Vacancy-assisted diffusion of substitutional S on O sites in o-hafnium(IV) oxide [Pca21] (path: the lowest for long-range travel along one line, charge 0) was studied in r²SCAN (remark: a rival form or path lies close; energies and stresses disagree on it; not checked against measurements), where its migration volume (positive if pressure raises the barrier) equals 11.1 Å3. Within r²SCAN, F migration by the vacancy mechanism in BN [F-43m] (path: the lowest for long-range travel, on N's site, paired with a vacancy of N, charge +3) (remark: the pair may not be bound; a rival form or path lies close; not checked against measurements) is found to have a migration volume (positive if pressure raises the barrier) of 3.4 Å3, a rate of change of the diffusion barrier with equibiaxial tensile strain in the (001) plane, lowest value over orientations of -357 meV/%, a maximum ∂Em/∂ε_biax over orientations, (001) plane, tensile strain positive of 46 meV/%, a (∂Em/∂ε)_min over orientations, uniaxial stress along [110], tension positive of -353 meV/% and a largest (most positive) strain coefficient of the migration energy among orientations, under uniaxial tension along [110] of 55 meV/%. Co_i diffusion in monoclinic zirconium(IV) oxide [P21/c] (path: the lowest for long-range travel within one plane, charge +3) was studied in HSE (remark: a change of spin could lower the barrier; a rival form or path lies close; not checked against measurements), where its migration volume (positive if pressure raises the barrier) equals 14.9 Å3. Pd_i diffusion in Cu2O (red copper oxide) [Pn-3m] (path: the lowest for long-range travel, charge 0) was studied in GGA-PBEsol (remark: a rival form or path lies close; not checked against measurements), where its migration volume (positive if pressure raises the barrier) equals 0.2 Å3, its rate of change of the diffusion barrier with equibiaxial tensile strain in the (001) plane, lowest value over orientations equals -61 meV/%, its maximum ∂Em/∂ε_biax over orientations, (001) plane, tensile strain positive equals 31 meV/%, its (∂Em/∂ε)_min over orientations, uniaxial stress along [110], tension positive equals -75 meV/% and its largest (most positive) strain coefficient of the migration energy among orientations, under uniaxial tension along [110] equals 58 meV/%. Pt_i diffusion in CuAu-I ordered In0.5Ga0.5As (an ordered alloy, path: the lowest for long-range travel, charge 0) was studied in HSE (remark: a rival form or path lies close; not checked against measurements), where its migration volume (positive if pressure raises the barrier) equals -1.4 Å3, its dE_m/dε for in-plane biaxial strain, (001) plane (ε > 0 in tension) equals 23 meV/%, its minimum strain derivative of the migration barrier over orientations, for tensile strain under uniaxial stress along [100] of the tetragonal cell equals -20 meV/% and its maximum strain derivative of the migration barrier over orientations, for tensile strain under uniaxial stress along [100] of the tetragonal cell equals 43 meV/%. Within r²SCAN, Zn_i diffusion in alpha-quartz germanium(IV) oxide (path: the lowest for long-range travel along one line, charge +2) (remark: a rival form or path lies close; not checked against measurements) is found to have a migration volume (positive if pressure raises the barrier) of -1.2 Å3, a dE_m/dε for in-plane biaxial strain, (001) plane (ε > 0 in tension) of -4 meV/%, a (∂Em/∂ε)_min over orientations, uniaxial stress along [100], tension positive of -16 meV/% and a largest (most positive) strain coefficient of the migration energy among orientations, under uniaxial tension along [100] of 28 meV/%. Within HSE, Al migration by the vacancy mechanism in cubic Sc2O3 [Ia-3] (path: the lowest for long-range travel, on Sc's site, paired with a vacancy of Sc, charge -3) (remark: a rival form or path lies close; the pair may not be bound; not checked against measurements) is found to have a migration volume (positive if pressure raises the barrier) of 0.4 Å3, a rate of change of the diffusion barrier with equibiaxial tensile strain in the (001) plane, lowest value over orientations of -119 meV/%, a maximum ∂Em/∂ε_biax over orientations, (001) plane, tensile strain positive of 120 meV/%, a (∂Em/∂ε)_min over orientations, uniaxial stress along [110], tension positive of -87 meV/% and a largest (most positive) strain coefficient of the migration energy among orientations, under uniaxial tension along [110] of 81 meV/%. C_i diffusion in zircon-type hafnium(IV) silicate (path: the lowest for long-range travel along one line, charge +4) was studied in GGA-PBEsol (remark: a rival form or path lies close; not checked against measurements), where its migration volume (positive if pressure raises the barrier) equals 0.5 Å3, its dE_m/dε for in-plane biaxial strain, (001) plane (ε > 0 in tension) equals -5 meV/%, its (∂Em/∂ε)_min over orientations, uniaxial stress along [100], tension positive equals -89 meV/% and its largest (most positive) strain coefficient of the migration energy among orientations, under uniaxial tension along [100] equals 85 meV/%. Mo_i diffusion in diamond (carbon) (path: the lowest for long-range travel, charge 0) was studied in r²SCAN (remark: this method missed its lab check), where its migration volume (positive if pressure raises the barrier) equals 1.4 Å3, its rate of change of the diffusion barrier with equibiaxial tensile strain in the (001) plane, lowest value over orientations equals -322 meV/%, its maximum ∂Em/∂ε_biax over orientations, (001) plane, tensile strain positive equals 65 meV/%, its (∂Em/∂ε)_min over orientations, uniaxial stress along [110], tension positive equals -302 meV/% and its largest (most positive) strain coefficient of the migration energy among orientations, under uniaxial tension along [110] equals 154 meV/%. Within r²SCAN, S_i diffusion in hexagonal lanthanum sesquioxide (path: the lowest for long-range travel within one plane, charge +2) (remark: a rival form or path lies close; not checked against measurements) is found to have a migration volume (positive if pressure raises the barrier) of 9.6 Å3, a dE_m/dε for in-plane biaxial strain, (001) plane (ε > 0 in tension) of 8 meV/%, a (∂Em/∂ε)_min over orientations, uniaxial stress along [100], tension positive of -105 meV/% and a largest (most positive) strain coefficient of the migration energy among orientations, under uniaxial tension along [100] of 55 meV/%. Ta migration by the interstitial mechanism in cubic BAs [F-43m] (path: the lowest for long-range travel, charge 0) was studied in r²SCAN (remark: a rival form or path lies close; not checked against measurements), where its migration volume (positive if pressure raises the barrier) equals 8.0 Å3, its rate of change of the diffusion barrier with equibiaxial tensile strain in the (001) plane, lowest value over orientations equals -141 meV/%, its maximum ∂Em/∂ε_biax over orientations, (001) plane, tensile strain positive equals -88 meV/%, its (∂Em/∂ε)_min over orientations, uniaxial stress along [110], tension positive equals -194 meV/% and its largest (most positive) strain coefficient of the migration energy among orientations, under uniaxial tension along [110] equals 107 meV/%. Pt_i diffusion in ZnO (zinc monoxide) (path: the lowest for long-range travel within one plane, charge +1) was studied in GGA-PBEsol (remark: a rival form or path lies close; not checked against measurements), where its migration volume (positive if pressure raises the barrier) equals -0.6 Å3.